{"formula": "conversion of the ring substituent CH(CH2)(CH3) to C(CH2)(CH3) in adsorbed cyclo[C(CH(CH2)(CH3))CHCHC(CH3)CHCH], with release of H* onto Ru(10-15)", "xc": "RPBE//rev-vdW-DF2", "remark": "not checked against measurements", "reaction energy (each species adsorbed separately) [eV]": -0.44}
{"formula": "breakdown of CH3NH already adsorbed on molybdenum (110) into CH3* and NH*", "xc": "r2SCAN+rVV10//rev-vdW-DF2", "remark": "not checked against measurements", "reaction energy (each species adsorbed separately) [eV]": -1.51}